MgZnGeO4 in No. 91 was studied in HSE06, where its calculated band gap equals 4.17 eV.
Within r2SCAN, Ca5P8 in No. 12 is found to have a 44 component of the elastic stiffness tensor in Voigt notation of 42.7 GPa, a 55 component of the elastic stiffness tensor in Voigt notation of 45.9 GPa, a 66 component of the elastic stiffness tensor in Voigt notation of 41.7 GPa, a 15 component of the elastic stiffness tensor in Voigt notation of -5.5 GPa, a 25 component of the elastic stiffness tensor in Voigt notation of 11.3 GPa and a 35 component of the elastic stiffness tensor in Voigt notation of 1.1 GPa.